| crystal | case | method | remark | quadrupole coupling C_Q of ¹⁷O [MHz] |
|---|---|---|---|---|
| amorphous InGaZnO4 (cooled at 270 K/ps) | O atom (bonded to 1 In, 1 Ga and 1 Zn; 3.97 Å from the defect) at an O vacancy (charge +2; the missing O was bonded to 1 In, 1 Ga and 1 Zn; nearest metals Zn at 1.7 Å, In at 2.1 Å, Ga at 2.9 Å, Zn at 3.2 Å and Zn at 3.5 Å) | HSE06 on r2SCAN geometries | such values missed their lab check; a learned potential made the glass; includes a lasting rearrangement of the glass | 5.36 |